Calculated properties

Calculations on a (110)-oriented slab of Y5RuCu4 (approximately 7 Å thick) with hybrid DFT (HSE06) yield a theoretical electronic band gap of 0.00 eV.

Calculations on a neutral Si vacancy (next to 1 Mo, 1 Nb, 5 Si and 3 W) in Nb2WMoSi8 (space group Cmm2) (36-atom cell, from the pure elements) with SG4 (remark: doubtful: it includes the strain energy of another functional's geometry) yield an E_form of 3.65 eV.

With DFT (r2SCAN), we obtain for a (110)-oriented slab of Cs2TlVF6 (about 13 Å thick, with bromine in place of the outermost fluorine) a theoretical electronic band gap of 0.60 eV.

With PET-OMat-S (machine-learned potential), we obtain for TiNbMoAl (space group P4mm) an elastic constant C44 of 67.82 GPa, a polycrystalline Poisson's ratio ν (Hill average) of 0.307, a longitudinal wave speed cL in a polycrystal of 5.968 km s⁻¹, a polycrystalline transverse sound velocity of 3.147 km s⁻¹ and a Debye temperature from elastic constants of 410.4 K.